Q: What does r2SCAN give for Fe1 Mn1 V3 (space group C2/m)?
A: The field gradient Vzz (Mn) is 0.18 ×10²¹ V/m², the field gradient's asymmetry (Mn) is 0.52, the quadrupole coupling size (Mn) is 1.45 MHz, the highest NQR line (Mn) is 0.415 MHz, the field gradient Vzz (Fe) is -0.94 ×10²¹ V/m² and the field gradient's asymmetry (Fe) is 0.17.

Task: estimate the r2SCAN+rVV10 result for Ca1 Cl8 Cs6 (space group R-3).
Answer: electron mass (in the ab plane) 0.52 m_e and electron mass (along c) 0.51 m_e